Computed values

At the DFT (PBE) level, BaCaCl2F2 in R-3m (at 2 gigapascals) shows a lattice parameter a of 4.138 Å, a lattice constant c of 28.22 Å, a ρ of 3.408 g cm⁻³, an average nearest-neighbor distance of 2.725 Å, a smallest first-neighbour distance of calcium of 2.494 Å and a longest Ca bond length in the first coordination shell of 2.494 Å.